Crystal; Symmetry; Case; Functional; Remark; Result
3C-carborundum; -; Zn_i migration, charge state +2; r²SCAN; this method missed its lab check; 3D migration barrier 1.85 eV
corundum aluminum(III) oxide; R-3c; vacancy-mediated Ga diffusion on the Al sublattice, charge state -3; r²SCAN; -; "3D migration barrier 2.38 eV; peak energy of the highest guest-atom jump 2.10 eV"
polar orthorhombic hafnium(IV) oxide; Pca2_1; Zr_i migration, charge state +4; HSE; r2SCAN's barrier changed by +0.48 eV from the smaller supercell to the larger, so it may not be converged in the cell's size; energy barrier for migration along [0 0 1] 2.76 eV